Computed values

CuAu-ordered In0.5Ga0.5P | LDA | theoretical largest E_g near the Fermi energy: 0.501 eV | theoretical HOMO-LUMO energy gap ΔE_HL: 0.501 eV; vs measured: In0.5Ga0.5P (alloy, F-43m): band gap 1.9 eV (298 K, direct, random alloy (disordered Ga/In))
AuSb2 (Pa-3), neutral Sb-on-Au antisite, 24-atom cell | PBE | avg. 1NN radial relaxation around the defect (+ outward, − inward): 0.167 Å | maximum atomic displacement in the host lattice: 0.167 Å
ordered W0.5Mo0.5Te2 (Cm, monoclinic) | PET-OMat-S+D3(BJ) (machine-learned potential) | formation energy from the elements: -0.2 eV atom⁻¹
Pt2In3Sn (R3m), Ag substituting for In (site 1 of 3), 16.7% Ag | PBE | a: 4.582 Å | unit-cell parameter c: 22.28 Å | average of the 4 shortest interatomic distances from the doping site: 2.802 Å | per-atom volume change ΔV/V_0: -1.740 %